Q: What does PBEsol give for ordered PdSe₀.₅Te₀.₅ [P6̄m2] (under biaxial strain of +2% in the (112̄0) plane)?
A: The electronic density of states near the Fermi level (within about 0.2 eV) is 0.528 states/eV per atom.

Q: What does PBEsol give for NiZnSn₂ [P3̄m1] ((112̄0) in-plane biaxial strain of -1.5%, no out-of-plane cell relaxation)?
A: The electronic density of states near the Fermi level (within about 0.2 eV) is 0.367 states/eV per atom, the average band velocity magnitude at E_F is 9.223 10⁵ m/s, the strain-induced change in total energy is 5.690 meV atom⁻¹ and the mean in-plane stress (negative in compression) is -3.245 GPa.

When unstrained MnSi (B20, P213) is measured, the ordered moment is 0.4 μB (for Mn, approximate, helical ordered state).
Q: What does PBEsol give for B20 MnSi [P213] (+2.4% uniaxial strain along [110])?
A: The electronic density of states near the Fermi level (within about 0.2 eV) is 0.675 states/eV per atom, the spin polarisation in the vicinity of the Fermi level is -41.61 %, the maximum spin magnetic moment on a single atom is 1.014 μB, the strain-induced change in total energy is 7.051 meV atom⁻¹ and the σ (uniaxial, tension positive) is 8.447 GPa.

Task: estimate the PBEsol result for β-V2N [P-31m].
Answer: electronic density of states near the Fermi level (within about 0.2 eV) 0.535 states/eV per atom

Q: What does PBEsol give for TaNbN [P3m1] (+1% uniaxial strain along [0001], other dimensions held)?
A: The electronic density of states near the Fermi level (within about 0.2 eV) is 0.385 states/eV per atom, the average band velocity magnitude at E_F is 6.389 10⁵ m/s, the strain-induced change in total energy is 1.647 meV atom⁻¹ and the σ (uniaxial, tension positive) is 4.391 GPa.

Task: estimate the AM05 result for HfMnGa2 [Cmmm].
Answer: electronic density of states near the Fermi level (within about 0.2 eV) 0.620 states/eV per atom, spin polarisation in the vicinity of the Fermi level 3.07 % and maximum spin magnetic moment on a single atom 2.544 μB

Task: estimate the PBE result for CrPtS₄ [P2/m] ([001] axis strained uniaxially by -1.5%).
Answer: electronic density of states near the Fermi level (within about 0.2 eV) 0.438 states/eV per atom, spin polarisation in the vicinity of the Fermi level 31.32 % and maximum spin magnetic moment on a single atom 2.925 μB

Task: estimate the PBE+D3 result for KNa₃In₂Al₂ [P4̄m2] ([110] axis strained uniaxially by +1%).
Answer: electronic density of states near the Fermi level (within about 0.2 eV) 0.201 states/eV per atom

Task: estimate the PBE result for CaTiFe₄ [F4̄3m] (constrained to the CaZrFe₄ lattice) (remark: doubtful).
Answer: electronic density of states near the Fermi level (within about 0.2 eV) 0.751 states/eV per atom, spin polarisation in the vicinity of the Fermi level 23.94 % and maximum spin magnetic moment on a single atom 1.910 μB

Q: What does PBE give for BC8 Sn?
A: The electronic density of states near the Fermi level (within about 0.2 eV) is 0.286 states/eV per atom.

Q: What does PBE give for IrPtSi2 [P21/m] (+1.5% biaxial strain in the (010) plane)?
A: The electronic density of states near the Fermi level (within about 0.2 eV) is 0.154 states/eV per atom.

Task: estimate the r²SCAN result for NiCuAl2 [P2/m].
Answer: electronic density of states near the Fermi level (within about 0.2 eV) 0.339 states/eV per atom and average band velocity magnitude at E_F 7.112 10⁵ m/s

Task: estimate the SCAN result for Sn2C3Si3 [R3m].
Answer: electronic density of states near the Fermi level (within about 0.2 eV) 0.202 states/eV per atom

Q: What does PBE give for CoFeNi2 [P4mm] (+2% uniaxial strain along [001], other dimensions held)?
A: The electronic density of states near the Fermi level (within about 0.2 eV) is 0.999 states/eV per atom, the average band velocity magnitude at E_F is 2.883 10⁵ m/s, the spin polarisation in the vicinity of the Fermi level is -65.85 %, the maximum spin magnetic moment on a single atom is 2.642 μB, the strain-induced change in total energy is 3.353 meV atom⁻¹ and the σ (uniaxial, tension positive) is 5.152 GPa.

Q: What does revPBE give for ordered Ta₀.₄Nb₀.₆C [Immm] ([100] axis strained uniaxially by +0.75%)?
A: The electronic density of states near the Fermi level (within about 0.2 eV) is 0.354 states/eV per atom, the strain-induced change in total energy is 1.025 meV atom⁻¹ and the σ (uniaxial, tension positive) is 3.605 GPa.

Task: estimate the PBE result for WTi3N4 [P-3m1].
Answer: electronic density of states near the Fermi level (within about 0.2 eV) 0.593 states/eV per atom